{"formula": "SiO2 on (11-20)-oriented SiC (4H polytype)", "case": "C atom (bonded to 4 Si at 1.81 to 1.91 Å; bonded to the added Si; 2.3 Å into the 4H-SiC from the interface) at Si on C's site (charge +2; 2.6 Å into the 4H-SiC from the interface) in a stack", "xc": "HSE06", "remark": "one small model of the interface; includes a wider rearrangement of the stack; atoms move off their sites", "ground-state C partial charge from intrinsic atomic orbitals [e]": -1.07}